When Ga1 In3 O6 (R3, #146) is calculated with HSE, the theoretical bandgap energy is 2.7 eV.